Formula, Case, Method, Remark, Absolute VBM position (referenced to the vacuum above) [eV], "E_C − E_vac,top [eV]"
antiparallel bilayer of MgCl2 on H-MoTe2 in AbA CbA stacking, "stacking order: bottom → top, anions: uppercase, in-plane lattices: strained to match", optB86b-vdW, not checked against measurements, -4.892, -3.821